DFT results

amorphous InGaZnO4 of low density (4.75 g/cm³), O atom (bonded to 2 In and 2 Zn; 3.48 Å from the defect) at an O vacancy (charge +2; the missing O was bonded to 3 In and 1 Ga; nearest metals In at 2.0 Å, Ga at 2.2 Å, In at 2.4 Å, In at 2.8 Å and Zn at 3.5 Å) | HSE06 on r2SCAN geometries (remark: such values missed their lab check; a learned potential made the glass) | NQCC C_Q for ¹⁷O: 3.29 MHz
W(110) (clean surface), trimethylaluminium adsorbed on a full inhibitor layer of (dimethylamino)trimethylsilane (bound by SiMe3(NMe2) → SiC5H14N* + ½ H2; 2.0 per nm²), less one molecule per cell,, 1.48 nm² periodic slab model | rev-vdW-DF2//r2SCAN+rVV10 (remark: not checked against measurements) | adsorption energy of the intact molecule, negative when bound: -1.86 eV
electron-impact cracking of HNO3 gas to HONO⁺ + O + 2e⁻, parent molecule: nitric acid | CCSD(T)//ωB97X-D3(BJ) | thermodynamic threshold energy at 0 K: 13.93 eV
CHNH2(a) → CHNH(a) + H(a) on the Pt(111) facet | r2SCAN+rVV10//rev-vdW-DF2 (remark: not checked against measurements) | reaction energy relative to isolated adsorbed species, without coadsorbate interactions: 0.15 eV
the gas-phase reaction Cu(acac)(C2Me2) → Cu(acac) + butyne, C2Me2: 2-butyne, acac: acetylacetonato, butyne: 2-butyne | ωB97M(2)//PBE0-D3(BJ) (remark: this method missed its lab check) | bond dissociation enthalpy, ΔH_298: 171.5 kJ mol⁻¹
a-HfO2 slab with 6.7 surface OH per nm², bis(cyclopentadienyl)dimethylhafnium adsorbed on a full inhibitor layer of bis(dimethylamino)dimethylsilane (bound by SiMe2(NMe2)2 + H* → SiC4H12N* + C2H7N; 1.7 per nm²), 1.19 nm² periodic slab model | transition-state theory on r2SCAN+rVV10 (remark: not checked against measurements; one patch of a glass that a learned potential made; with estimated vibrations) | Arrhenius activation energy of molecular desorption at 250 °C: 0.50 eV | log10 of the desorption prefactor of the molecularly adsorbed species in s⁻¹ at 250 °C: 17.8 | base-10 logarithm of the rate constant for desorption of the intact molecule in s⁻¹ at 150 °C: 11.8 | base-10 logarithm of the rate constant for desorption of the intact molecule in s⁻¹ at 250 °C: 12.9
gaseous BiH, name: bismuth monohydride | ωB97X-D3(BJ) | Bi partial atomic charge (Hirshfeld): 0.08 e | H partial atomic charge (Hirshfeld): -0.08 e | Hirshfeld spin population ρ_spin(Bi): 1.97 | Hirshfeld spin population ρ_spin(H): 0.03
a free-standing (11-20) film of 3 cation layers cut from wurtzite (P63mc) ZnO, bare | one-shot HSE06 on r2SCAN+rVV10 orbitals and geometries (remark: not checked against measurements; the k-mesh can miss a band edge) | electron affinity E_vac − EC (bulk EC, avg. of both faces): 4.39 eV
the reaction Ru(EtCp)(dmpd)* + O* → Ru(EtCp)* + CH3C(CH2)CHC(CH2)(CH3)O* on Ru(10-15), dmpd: 2,4-dimethylpentadienyl | harmonic transition-state theory on RPBE//rev-vdW-DF2 (remark: the saddle is only one stage's, and another may be higher; a lower path, on which other bonds change too, may exist; the barrier may be far too high, as the path may not begin at the reactant's lowest pose; DFT didn't follow the whole path) | lg(kf/s⁻¹) at 200 °C, site-normalised, unit coverages: -29.0 | lg(kf/s⁻¹) at 300 °C, site-normalised, unit coverages: -21.8 | lg(kf/s⁻¹) at 400 °C, site-normalised, unit coverages: -16.7 | log10 of the site-normalized backward rate constant in s⁻¹ at unit coverages, 300 °C: -21.7
tetragonal (P42/nmc) Hf0.5Zr0.5O2 with La on 12.5% of the cation sites and F on 6.25% of the anion sites, stress-free, one quasi-random Hf14Zr14La4O60F4 cell | DFT-LDA (remark: not checked against measurements; the tetragonal cell is distorted, and is tetragonal only on average) | min(apc, bpc, cpc): 5.126 Å | intermediate edge length of the pseudocubic cell: 5.134 Å | longest pseudocubic lattice parameter: 5.174 Å
gaseous Mo(tBu)Cl5⁺, doublet, rearranged, cation of: (tert-butyl)pentachloromolybdenum | ωB97X-D3(BJ) | zero-point vibrational energy: 3.546 eV
single Zr atom on suspended single-layer 1H-NbS2 with one V_S in the top face, at the site where it settles coming from above | rev-vdW-DF2 (remark: the same calculation in r2SCAN+rVV10 missed its lab check) | height above the mid-plane of the sheet: 2.23 Å
added Rh atom in a-Ni55W45, relaxed from the largest voids, site-averaged | PBEsol on r2SCAN geometries (remark: the same calculation in r2SCAN missed its lab check; a learned potential made the glass; other atoms move most in some hops; some hops don't start from their lowest state; single hops understate the barrier to diffusion) | energy barrier of the most facile single hop: 2.15 eV
single adsorbed molybdenum atom on (111)-oriented copper strained 1.5% in biaxial tension | DFT (PBEsol) (remark: not checked against measurements) | hopping barrier along the easiest diffusion direction: 0.021 eV
PtAg3 (space group Pm-3m), (111) top surface, current in that plane and perpendicular to [10-1], single crystal with fully diffuse surfaces | r2SCAN + a Boltzmann size-effect model (remark: not checked against measurements; its bulk resistivity comes from a calculation that missed its lab check) | thin-film resistivity at 295 K and 5 nm thickness: 12.6 μΩ-cm | thin-film resistivity at 295 K and 10 nm thickness: 7.78 μΩ-cm | thin-film resistivity at 295 K and 20 nm thickness: 5.24 μΩ-cm
gallium(III) nitride, gallium–nitrogen divacancy (VGa–VN), charge +2, spin 1, about Cs symmetry, nucleus: N with 3 Ga at 1.87 to 1.89 Å, 3.39 Å from the atom with the most spin | r2SCAN on HSE06 geometries | ¹⁴N nuclear quadrupole coupling constant: -0.28 MHz | spin density integrated over the atom's Voronoi cell: 0.213 electrons